Within OFR2, AgCd₂AlSe₄ [I-42m, No. 121] is found to have an electron effective mass m* of 0.11 m_e.
Within HSE06, Ba₃MoO₆ [C2/m, No. 12] is found to have an electron effective mass m* of 0.80 m_e.
CsNa₂SbSeS₃ [Cm, No. 8] was studied in SOGGA11, where its electron effective mass m* equals 1.99 m_e.
Within optB88-vdW, Pb7Se5Te2 [R-3m] (remark: doubtful) is found to have an electron effective mass m* of 0.16 m_e.